Computed values

r2SCAN predicts that In3AlN4 in Pm, no. 6 (-0.75% biaxial strain parallel to (100)) has a hole mass (harmonic mean over directions) of 0.278 m_e, an energy relative to the unstrained cell of 1.642 meV/atom and a mean in-plane stress, positive in tension of -2.295 GPa.